Calculations on polar o-ZrO2 with 3.12% of the cations replaced by Mg and 1.56% of the O sites left vacant as compensation ((111) layer, -1% biaxial strain, one quasi-random Zr31MgO63 structure, lowest polarization-inversion path found with no constraint on the path, 32 formula units) with r²SCAN+rVV10 (remark: not checked against measurements) yield an energy barrier to polarisation reversal, ΔEb of 26.3 meV per formula unit.

Calculations on polar orthorhombic (Pca21) HfO2 with Al on 12.5% of the cation sites, Ge on 6.25% of the cation sites and compensating vacancies on 3.12% of the O sites (stress-free, one quasi-random Hf26Al4Ge2O62 cell, uniform polarization reversal through the tetragonal structure) with HSE06 on r²SCAN+rVV10 geometries (remark: not checked against measurements; the polar phase is strongly distorted; the tetragonal structure is distorted) yield an energy barrier to polarisation reversal, ΔEb of 36.0 meV per formula unit.

With DFT (r2SCAN), we obtain for ZrO2:Ce (Pca2₁, Ce on 6.25% of cation sites) (uniform cation-plane-crossing switching path through Pbcm (oxygen crosses), (001) film, ε_biax = +1%, one quasirandom Zr30Ce2O64 cell) (remark: not checked against measurements) an energy barrier to polarisation reversal, ΔEb of 150.7 meV per formula unit, a ΔE between final and initial polarization states, E_final − E_initial, with dopants kept on their original sites of -0.1 meV per formula unit and a ferroelectric polarization Ps along c, half of the total reversal 2P_s of 71.5 μC/cm².

With DFT (r2SCAN), we obtain for polar o-HfO2 with 12.5% of the cations replaced by La and 3.12% of the O sites left vacant as compensation (zero stress, single Hf28La4O62 SQS, homogeneous polarization switching via Pbcm, O ions crossing the cation planes) (remark: not checked against measurements; includes an atom's hop to another site) an energy barrier to polarisation reversal, ΔEb of 188.6 meV per formula unit, a ΔE between final and initial polarization states, E_final − E_initial, with dopants kept on their original sites of 51.6 meV per formula unit and a ferroelectric polarization Ps along c, half of the total reversal 2P_s of 74.9 μC/cm².

Calculations on ferroelectric orthorhombic (Pca2_1) Hf0.25Zr0.75O2 with 4.69% uncompensated oxygen vacancies (per O site) (zero stress, single Zr24Hf8O61 SQS, homogeneous polarization switching via Pbcm, O ions crossing the cation planes) with HSE06 on r²SCAN+rVV10 geometries (remark: not checked against measurements) yield an energy barrier to polarisation reversal, ΔEb of 146.9 meV per formula unit.

With DFT (PBEsol), we obtain for wurtzite GaN containing 50 at.% gadolinium relative to total cations (fully relaxed, one Ga24Gd24N48 SQS, uniform switching through the layered hexagonal (P6_3/mmc) structure) (remark: not checked against measurements) an energy barrier to polarisation reversal, ΔEb of 153.9 meV per formula unit and a ΔE between final and initial polarization states, E_final − E_initial, with dopants kept on their original sites of 11.1 meV per formula unit.

With r²SCAN+rVV10, we obtain for HfO2:Si (Pca2₁, Si on 6.25% of cation sites) (uniform switching with polar-spacer interchange, (001) film, ε_biax = -2%, one quasirandom Hf30Si2O64 cell) (remark: not checked against measurements) an energy barrier to polarisation reversal, ΔEb of 59.5 meV per formula unit, a ΔE between final and initial polarization states, E_final − E_initial, with dopants kept on their original sites of 0.0 meV per formula unit and a ferroelectric polarization Ps along c, half of the total reversal 2P_s of 50.2 μC/cm².

With r²SCAN+rVV10, we obtain for polar orthorhombic (Pca2_1) HfO2, Al on 6.25% of cation sites, Ti on 3.12% of cation sites, compensating O vacancies on 1.56% of O sites (cell relaxed to zero stress, single Hf29Al2TiO63 SQS, all units switched together via the tetragonal structure) (remark: not checked against measurements; the tetragonal structure is distorted) an energy barrier to polarisation reversal, ΔEb of 71.6 meV per formula unit, a ΔE between final and initial polarization states, E_final − E_initial, with dopants kept on their original sites of 43.3 meV per formula unit and a ferroelectric polarization Ps along c, half of the total reversal 2P_s of 45.5 μC/cm².

Calculations on polar o-ZrO2 with 3.12% of the cations replaced by Ba and 1.56% of the O sites left vacant as compensation ((001) layer, 0% biaxial strain, one quasi-random Zr31BaO63 structure, lowest polarization-inversion path found with no constraint on the path, 32 formula units) with DFT (r2SCAN) (remark: not checked against measurements) yield an energy barrier to polarisation reversal, ΔEb of 35.4 meV per formula unit.

Calculations on polar orthorhombic (Pca21) ZrO2 with Gd on 6.25% of the cation sites and compensating vacancies on 1.56% of the O sites ((001) film at -3% biaxial strain, one quasi-random Zr30Gd2O63 cell, lowest unconstrained path found for polarization reversal in 32 formula units) with HSE06 on r²SCAN+rVV10 geometries (remark: not checked against measurements; the path passes a structure below both polar states) yield an energy barrier to polarisation reversal, ΔEb of 20.7 meV per formula unit.

With DFT (PBEsol), we obtain for polar o-Hf0.5Zr0.5O2 with 6.25% of the cations replaced by Al and 1.56% of the O sites left vacant as compensation ((001)-oriented film at -1% epitaxial strain, biaxial, one Hf15Zr15Al2O63 special quasirandom structure, uniform switching through the t-phase) (remark: not checked against measurements; the tetragonal structure is distorted) an energy barrier to polarisation reversal, ΔEb of 51.4 meV per formula unit, a ΔE between final and initial polarization states, E_final − E_initial, with dopants kept on their original sites of 37.2 meV per formula unit and a ferroelectric polarization Ps along c, half of the total reversal 2P_s of 48.3 μC/cm².

Calculations on Hf0.5Zr0.5O2:Ti (Pca2₁, Ti on 6.25% of cation sites) (uniform switching with polar-spacer interchange, (001) film, ε_biax = 0%, one quasirandom Hf15Zr15Ti2O64 cell) with HSE06 on r²SCAN+rVV10 geometries (remark: not checked against measurements) yield an energy barrier to polarisation reversal, ΔEb of 52.3 meV per formula unit.

Calculations on wurtzite GaN containing 8.33 at.% scandium relative to total cations ((0001) epitaxial film, biaxial strain of -3%, alloy modelled by one Ga44Sc4N48 SQS, spatially uniform P reversal passing through hexagonal BN-like layers) with DFT (LDA) (remark: not checked against measurements) yield an energy barrier to polarisation reversal, ΔEb of 656.8 meV per formula unit and a ΔE between final and initial polarization states, E_final − E_initial, with dopants kept on their original sites of -0.1 meV per formula unit.

Calculations on polar orthorhombic (Pca21) HfO2 with Lu on 3.12% of the cation sites and Nb on 3.12% of the cation sites (stress-free, one quasi-random Hf30LuNbO64 cell, uniform polarization reversal through the tetragonal structure) with DFT (LDA) (remark: not checked against measurements) yield an energy barrier to polarisation reversal, ΔEb of 72.9 meV per formula unit, a ΔE between final and initial polarization states, E_final − E_initial, with dopants kept on their original sites of -0.9 meV per formula unit and a ferroelectric polarization Ps along c, half of the total reversal 2P_s of 56.9 μC/cm².

Calculations on polar orthorhombic Hf0.5Zr0.5O2 (space group Pca2_1) with 3.12% of the cations replaced by Ta and 1.56% of the anions replaced by N (stress-free, single Zr16Hf15TaO63N special quasirandom structure, lowest-barrier path found without constraints for polarization reversal in 32 formula units) with DFT (LDA) (remark: not checked against measurements) yield an energy barrier to polarisation reversal, ΔEb of 54.0 meV per formula unit.

Calculations on polar orthorhombic (Pca2_1) HfO2, Gd on 6.25% of cation sites, Ce on 3.12% of cation sites, compensating O vacancies on 1.56% of O sites (stress-free, single Hf29Gd2CeO63 special quasirandom structure, lowest-barrier path found without constraints for polarization reversal in 32 formula units) with HSE06 on r²SCAN+rVV10 geometries (remark: not checked against measurements) yield an energy barrier to polarisation reversal, ΔEb of 48.2 meV per formula unit.

Calculations on wurtzite AlN with Sc on 8.33% of the cation sites ((0001) film at -1% biaxial strain, one quasi-random Al44Sc4N48 cell, lowest unconstrained path found for polarization reversal in 48 formula units) with DFT (PBEsol) (remark: not checked against measurements) yield an energy barrier to polarisation reversal, ΔEb of 84.5 meV per formula unit.

With DFT (r2SCAN), we obtain for wurtzite ZnO containing 25 at.% strontium relative to total cations (fully relaxed, one Zn36Sr12O48 SQS, uniform switching through the layered hexagonal (P6_3/mmc) structure) (remark: not checked against measurements) an energy barrier to polarisation reversal, ΔEb of 143.7 meV per formula unit, a ΔE between final and initial polarization states, E_final − E_initial, with dopants kept on their original sites of 10.0 meV per formula unit and a ferroelectric polarization Ps along c, half of the total reversal 2P_s of 71.3 μC/cm².

With r²SCAN+rVV10, we obtain for polar orthorhombic (Pca21) ZrO2 with La on 6.25% of the cation sites and Ta on 6.25% of the cation sites (stress-free, one quasi-random Zr28La2Ta2O64 cell, uniform polarization reversal with the polar and spacer layers swapping roles) (remark: not checked against measurements) an energy barrier to polarisation reversal, ΔEb of 28.9 meV per formula unit, a ΔE between final and initial polarization states, E_final − E_initial, with dopants kept on their original sites of -3.6 meV per formula unit and a ferroelectric polarization Ps along c, half of the total reversal 2P_s of 51.9 μC/cm².

With DFT (PBEsol), we obtain for polar orthorhombic (Pca21) HfO2 with C on 3.12% of the cation sites (stress-free, one quasi-random Hf31CO64 cell, uniform polarization reversal with oxygen crossing the cation planes, through Pbcm) (remark: not checked against measurements) an energy barrier to polarisation reversal, ΔEb of 226.2 meV per formula unit, a ΔE between final and initial polarization states, E_final − E_initial, with dopants kept on their original sites of 0.0 meV per formula unit and a ferroelectric polarization Ps along c, half of the total reversal 2P_s of 70.0 μC/cm².

With DFT (PBEsol), we obtain for Hf0.5Zr0.5O2:(In,Ta) in the polar Pca2₁ phase, on 12.5% and 12.5% of cation sites respectively (no applied stress, Hf12Zr12In4Ta4O64 quasirandom supercell (one configuration), homogeneous reversal via polar-spacer layer interchange) (remark: not checked against measurements) an energy barrier to polarisation reversal, ΔEb of 59.5 meV per formula unit, a ΔE between final and initial polarization states, E_final − E_initial, with dopants kept on their original sites of -1.4 meV per formula unit and a ferroelectric polarization Ps along c, half of the total reversal 2P_s of 53.6 μC/cm².

With r²SCAN+rVV10, we obtain for Hf0.5Zr0.5O2:Ge (Pca2₁, Ge on 6.25% of cation sites) ((001)-oriented film at -2% epitaxial strain, biaxial, one Hf15Zr15Ge2O64 special quasirandom structure, uniform switching through the t-phase) (remark: not checked against measurements) an energy barrier to polarisation reversal, ΔEb of 42.8 meV per formula unit, a ΔE between final and initial polarization states, E_final − E_initial, with dopants kept on their original sites of 10.3 meV per formula unit and a ferroelectric polarization Ps along c, half of the total reversal 2P_s of 52.7 μC/cm².

With r²SCAN+rVV10, we obtain for polar orthorhombic HfO2 (No. 29) with Sr on 6.25% of cation sites, filling adjacent cation planes perpendicular to the b axis one after another, and compensating vacancies on 3.12% of O sites (Hf30Sr2O62 cell at zero stress, coherent polarization reversal along the Pbcm pathway, O ions moving across the cation planes) (remark: not checked against measurements) an energy barrier to polarisation reversal, ΔEb of 200.7 meV per formula unit, a ΔE between final and initial polarization states, E_final − E_initial, with dopants kept on their original sites of -0.1 meV per formula unit and a ferroelectric polarization Ps along c, half of the total reversal 2P_s of 64.9 μC/cm².

With DFT (r2SCAN), we obtain for polar o-Hf0.5Zr0.5O2 with 12.5% of the cations replaced by La and 3.12% of the O sites left vacant as compensation (zero stress, single Hf14Zr14La4O62 SQS, homogeneous polarization switching via Pbcm, O ions crossing the cation planes) (remark: not checked against measurements; includes an atom's hop to another site) an energy barrier to polarisation reversal, ΔEb of 178.1 meV per formula unit, a ΔE between final and initial polarization states, E_final − E_initial, with dopants kept on their original sites of 50.5 meV per formula unit and a ferroelectric polarization Ps along c, half of the total reversal 2P_s of 73.8 μC/cm².

Calculations on polar orthorhombic (Pca2_1) ZrO2, Gd on 3.12% of cation sites, Sc on 3.12% of cation sites, compensating O vacancies on 1.56% of O sites (cell relaxed to zero stress, single Zr30GdScO63 SQS, all units switched together via the tetragonal structure) with HSE06 on r²SCAN+rVV10 geometries (remark: not checked against measurements) yield an energy barrier to polarisation reversal, ΔEb of 31.9 meV per formula unit.

With DFT (r2SCAN), we obtain for polar orthorhombic (Pca2_1) ZrO2, Al on 3.12% of cation sites, Y on 3.12% of cation sites, compensating O vacancies on 1.56% of O sites (zero stress, single Zr30AlYO63 SQS, homogeneous polarization switching via Pbcm, O ions crossing the cation planes) (remark: not checked against measurements) an energy barrier to polarisation reversal, ΔEb of 130.5 meV per formula unit, a ΔE between final and initial polarization states, E_final − E_initial, with dopants kept on their original sites of -0.1 meV per formula unit and a ferroelectric polarization Ps along c, half of the total reversal 2P_s of 71.5 μC/cm².

With DFT (r2SCAN), we obtain for polar orthorhombic (Pca21) HfO2 with Ba on 3.12% of the cation sites and compensating vacancies on 1.56% of the O sites ((001) film at -1% biaxial strain, one quasi-random Hf31BaO63 cell, lowest unconstrained path found for polarization reversal in 32 formula units) (remark: not checked against measurements; the path passes a structure below both polar states) an energy barrier to polarisation reversal, ΔEb of 34.3 meV per formula unit.

Calculations on polar orthorhombic (Pca21) HfO2 with Ce on 6.25% of the cation sites (stress-free, one quasi-random Hf30Ce2O64 cell, uniform polarization reversal with oxygen crossing the cation planes, through Pbcm) with DFT (PBEsol) (remark: not checked against measurements) yield an energy barrier to polarisation reversal, ΔEb of 164.2 meV per formula unit, a ΔE between final and initial polarization states, E_final − E_initial, with dopants kept on their original sites of -0.1 meV per formula unit and a ferroelectric polarization Ps along c, half of the total reversal 2P_s of 69.3 μC/cm².

With DFT (PBEsol), we obtain for wurtzite AlN with La on 25% of the cation sites, with the dopants filling adjacent basal planes in turn (stress-free, Al36La12N48 cell, lowest unconstrained path found for polarization reversal in 48 formula units) (remark: not checked against measurements; the path passes a structure below both polar states) an energy barrier to polarisation reversal, ΔEb of 73.6 meV per formula unit.

With DFT (r2SCAN), we obtain for HfO2:(Al,Nb) in the polar Pca2₁ phase, on 3.12% and 3.12% of cation sites respectively (no applied stress, Hf30AlNbO64 quasirandom supercell (one configuration), homogeneous reversal via polar-spacer layer interchange) (remark: not checked against measurements) an energy barrier to polarisation reversal, ΔEb of 41.5 meV per formula unit, a ΔE between final and initial polarization states, E_final − E_initial, with dopants kept on their original sites of -2.1 meV per formula unit and a ferroelectric polarization Ps along c, half of the total reversal 2P_s of 49.4 μC/cm².

With DFT (LDA), we obtain for polar orthorhombic ZrO2 (space group Pca2_1) with 3.12% of the cations replaced by Al and 1.56% of the anions replaced by F (cell relaxed to zero stress, single Zr31AlO63F SQS, all units switched together via the tetragonal structure) (remark: not checked against measurements) an energy barrier to polarisation reversal, ΔEb of 35.9 meV per formula unit, a ΔE between final and initial polarization states, E_final − E_initial, with dopants kept on their original sites of 8.3 meV per formula unit and a ferroelectric polarization Ps along c, half of the total reversal 2P_s of 52.7 μC/cm².

Calculations on ZrO2:(Sc,Nb) in the polar Pca2₁ phase, on 12.5% and 12.5% of cation sites respectively (cell relaxed to zero stress, single Zr24Sc4Nb4O64 SQS, all units switched together via the tetragonal structure) with r²SCAN+rVV10 (remark: not checked against measurements) yield an energy barrier to polarisation reversal, ΔEb of 39.2 meV per formula unit, a ΔE between final and initial polarization states, E_final − E_initial, with dopants kept on their original sites of -0.6 meV per formula unit and a ferroelectric polarization Ps along c, half of the total reversal 2P_s of 54.3 μC/cm².